| Crystal | Space group | System | Theory | Calculated band gap [eV] |
|---|---|---|---|---|
| GeSi3 | P3m1 | -1% uniaxial strain along [0001] | HSE06@PBE | 0.9 |
| CNNaO | R3m, rhombohedral | ε_biax = +2% in the (112̄0) plane | HSE06@PBE | 5.9 |